First-principles data

When the surface vacancy on fcc Cu(311) (unreconstructed) is calculated with GGA-PBEsol (remark: not checked against measurements), the ΔEf (bulk reference) is 0.31 eV.

When a Ta interstitial defect in alpha-calcium fluoride (atoms exchanged with reservoirs of the pure elements) is calculated with rev-vdW-DF2 with HSE06 band edges (remark: a lower state may be missing; an unsure finite-size correction; not checked against measurements), the formation energy (EF = Eg/2) is 3.99 eV and the lowest-formation-energy charge state at midgap is 3 e.

When the reaction 1/2 [RhCl3]2(g) + 3/4 Si2H6(g) → Rh(s) + 3/2 SiCl2(g) + 9/4 H2(g) is calculated with RPBE//rev-vdW-DF2 (remark: this method missed its lab check, putting depositions too far uphill), the ZPE-uncorrected reaction energy (electronic energies only) is -1.81 eV, the Gibbs free energy of reaction at 200 °C and 1 bar partial pressure of each gas is -3.41 eV, the Gibbs free energy of reaction at 300 °C and 1 bar partial pressure of each gas is -3.70 eV and the Gibbs free energy of reaction at 400 °C and 1 bar partial pressure of each gas is -4.00 eV.

When the abstraction reaction NbF5 + SiH3 → NbF4 + SiH3F in the gas phase is calculated with ωB97M-V//ωB97X-D3(BJ), the κ_Eck at 100 °C for the highest-lying TS is 1, the κ_Eck at 200 °C for the highest-lying TS is 1, the κ_Eck at 300 °C for the highest-lying TS is 1 and the κ_Eck at 400 °C for the highest-lying TS is 1.

We ran r²SCAN+rVV10 on an unsupported 5-cation-layer (111) slab cleaved from ferroelectric o-ZrO2 (Pca21) (polar c axis, 1 O replaced by N on the positive surface and 1 by F on the negative surface per 46 Å² cell) (remark: not checked against measurements) and found that its mean M–(μ_4-O) bond distance on the face with negative bound charge is 2.19 Å and its mean QTAIM charge of O coordinated by 4 cations at the negative-polarization surface is -1.34 e.

When COOH on Mo(110) is calculated with r²SCAN+rVV10//rev-vdW-DF2 (remark: the same calculation in rev-vdW-DF2 missed its lab check), the E_form (ref. H2O(g), CH4(g), H2(g)) is 0.60 eV.

We ran PBEsol on r²SCAN+rVV10 geometries on an O-site vacancy at the (110)-plane 180° domain wall in Pca2₁ orthorhombic HfO2 (with the tetragonal pattern reversed and the polar layers in register, charge +2, defect at (0.25, 0.75, 0.25) of the non-polar parent's cell, 3-fold O site, one defect per 73 Å² of wall, wall moving with oxygen crossing the cation plane) (remark: not checked against measurements; depends on the cell's width; uncorrected for its images' field, which can attract the wall) and found that its migration barrier for the domain-wall step through the defect, easier direction is 0.268 eV, its barrier to the wall stepping through the defect in the less favourable direction is 1.183 eV, its overall barrier to wall passage through the defect, lower-barrier direction is 1.141 eV and its overall migration barrier of the domain wall past the defect in the harder direction is 1.183 eV.

When an O atom (bonded to 2 In and 1 Ga; 2.96 Å from the defect) at an O vacancy (charge 0; the missing O was bonded to 1 In and 2 Ga; nearest metals In at 1.6 Å, Ga at 1.7 Å, Ga at 2.1 Å, Ga at 3.5 Å and Ga at 3.7 Å) in amorphous phase of In-Ga-Zn-O with 1:2:1 cation stoichiometry is calculated with r²SCAN (remark: not checked against measurements; a learned potential made the glass; with the core hole its sign may differ), the O 1s XPS binding energy shift (initial-state approximation) referenced to the mean of all O sites in the defect-free film is -0.61 eV and the initial-state O 1s core-level binding energy shift relative to the same atom in the defect-free structure is -0.28 eV.

When the reaction [C2H3O2]* + Ru(tmm)(CO)3 → [C2H3O2]Ru(tmm)(CO)2* + CO (Ru(tmm)(CO)3 = tricarbonyl(trimethylenemethane)ruthenium) at a full inhibitor layer of acetic acid (bound by AcOH + OH* → C2H3O2* + H2O; 3.9 per nm²) on amorphous Ta2O5 with 4.7 OH per nm² (1.27 nm² cell, gas at 10 Pa) is calculated with transition-state theory on HSE06-D3(BJ)//r²SCAN+rVV10 (remark: not checked against measurements; from a constrained structure, not a true saddle; one patch of a glass that a learned potential made; the slab has a lower form; with estimated vibrations), the log10 of the net rate per site in s⁻¹ at 150 °C, for this reaction in the absence of competing ones is -14.4, the log10 of the net rate per site in s⁻¹ at 250 °C, for this reaction in the absence of competing ones is -11.8 and the log10 of the net rate per site in s⁻¹ at 350 °C, for this reaction in the absence of competing ones is -10.0.

We ran r²SCAN on a Ga atom (bonded to 5 O; 2.95 Å from the defect) at an O vacancy holding one H (charge -1; as H on metal; the missing O was bonded to 2 Ga and 2 Zn; nearest metals Ga at 1.3 Å, Zn at 1.8 Å, Zn at 2.1 Å, Zn at 3.2 Å and Zn at 3.4 Å) in amorphous Ga-Zn oxide (Ga:Zn = 1:1) (remark: not checked against measurements; a learned potential made the glass; metals trap two of the electrons, and in HSE06 such forms are almost never as stable as charge +1; without the cell's charged background, about 0.2 eV higher per unit of positive charge; with the core hole its sign may differ) and found that its Ga 1s XPS binding energy shift (initial-state approximation) referenced to the mean of all Ga sites in the defect-free film is -0.38 eV and its initial-state Ga 1s core-level binding energy shift relative to the same atom in the defect-free structure is -0.04 eV.

We ran DD-r²SCAN on a substitutional C impurity at the N site in wurtzite aluminum nitride (net spin moment: 0 μB for charge +3, 1 μB for charge +2) (remark: one charge is never the lowest (negative U); a lower electronic state was found; the spin is unsure; such values missed their lab check) and found that its E_rel (q = +3, from the q = +2 geometry) is 1.40 eV, its Huang–Rhys factor in charge state +3, starting from the geometry of charge state +2 is 27, its accepting-mode phonon energy ħΩ for charge state +3, along the +3/+2 configuration coordinate is 47 meV, its E_rel (q = +2, from the q = +3 geometry) is 1.51 eV, its Huang–Rhys factor in charge state +2, starting from the geometry of charge state +3 is 30 and its accepting-mode phonon energy ħΩ for charge state +2, along the +3/+2 configuration coordinate is 47 meV.

We ran r²SCAN on HSE06 geometries on a substitutional Sb impurity at the N site in beta-silicon nitride (charge -3, spin 1/2, on the N site with 3 Si at a mean 1.74 Å, about C1 symmetry, nucleus: Si with 4 N at 1.71 to 1.82 Å, 2.69 Å from the atom with the most spin) (remark: this charge is never the stable one) and found that its N↑ − N↓ in the atom's Voronoi cell is 0.056 electrons.